## polar orthorhombic (Pca21) HfO<sub>2</sub>, coherent (nucleation-free) switching via the tetragonal phase, (011) film, +3% biaxial strain
HSE06 on r²SCAN+rVV10 geometries results
remark: not checked against measurements; the tetragonal structure is distorted
switching barrier: 57.6 meV per formula unit

## wurtzite GaN with Y on 16.7% of the cation sites, (0001) film at -3% biaxial strain, one quasi-random Ga40Y8N48 cell, uniform polarization reversal through the layered hexagonal structure
LDA results
remark: not checked against measurements
switching barrier: 548.5 meV per formula unit
energy of the reversed state relative to the start, with the dopants left in place: 4.3 meV per formula unit

## B-substituted wurtzite GaN (4.17% cation-site substitution), (0001) film, ε<sub>xx</sub> = ε<sub>yy</sub> = +1%, single SQS cell (Ga<sub>46</sub>B<sub>2</sub>N<sub>48</sub>), lowest unconstrained switching pathway found, 48 f.u. switched
r²SCAN+rVV10 results
remark: not checked against measurements
switching barrier: 110.8 meV per formula unit

## polar Pca2₁ HfO<sub>2</sub> containing Ba on 3.12% of cation sites together with compensating O-site vacancies on 1.56% of O sites, (001) thin film, in-plane biaxial strain +2%, one Hf<sub>31</sub>BaO<sub>63</sub> quasirandom supercell, homogeneous ferroelectric switching with the path passing through the tetragonal polymorph
r²SCAN+rVV10 results
remark: not checked against measurements; the tetragonal structure is no minimum here, so the path may pass by others
switching barrier: 66.8 meV per formula unit
energy of the reversed state relative to the start, with the dopants left in place: 42.4 meV per formula unit
spontaneous polarization (half the charge switched along c): 41.3 μC/cm²